Task: estimate the GGA-PBEsol result for Na₂AgTl₃S₆ (space group C2/m, #12) (+2.25% biaxial strain in the (001) plane, other dimensions held) (remark: doubtful: the gap is so narrow that the bands may be crossed or inverted).
Answer: calculated band gap 0.0 eV

Task: estimate the GGA-PBEsol result for Ti2GaC (space group R3m) (-1% uniaxial strain along [1-100]).
Answer: calculated band gap 0.0 eV